DFT results

As4CaPd6 (P-6m2, No. 187) by optB88-vdW → density of states within about 0.4 eV of the Fermi level 0.546 states/eV per atom
N5Sc6 (C2/m, No. 12) by r²SCAN → density of states within about 0.4 eV of the Fermi level 0.202 states/eV per atom, shear modulus (Hill average) 137.0 GPa, Young's modulus (Hill average) 325.9 GPa, Poisson's ratio (Hill average) 0.189, longitudinal speed of sound in a polycrystal 9.354 km/s, transverse speed of sound in a polycrystal 5.790 km/s
Cu3O12Ti4 (Im-3, No. 204) by GGA-PBEsol → density of states within about 0.4 eV of the Fermi level 0.296 states/eV per atom
AuTiZn2 (Fm-3m, No. 225) by v2-sregTM → density of states within about 0.4 eV of the Fermi level 0.777 states/eV per atom
CuGa2Hf6 (P-62m, No. 189), Ge-on-Ga substitution, 1 in every 6 substituted by HSE → density of states within about 0.4 eV of the Fermi level 0.603 states/eV per atom
Cu6InO8 (I4/mmm, No. 139), P-on-O substitution, 1 in every 16 substituted by GGA-PBEsol → density of states within about 0.4 eV of the Fermi level 0.410 states/eV per atom
Cu2Ge2Np (I4/mmm, No. 139), Ag-on-Cu substitution, 1 in every 10 substituted by GGA-PBEsol → density of states within about 0.4 eV of the Fermi level 1.441 states/eV per atom, spin polarisation near the Fermi level 82.09 %, net spin moment of the cell 19.53 μB, largest spin moment on one atom 3.553 μB
TiAl7 (Fm-3m), neutral Ti-on-Al antisite (next to 10 Al and 2 Ti), 32-atom cell by HSE → density of states within about 0.4 eV of the Fermi level 0.462 states/eV per atom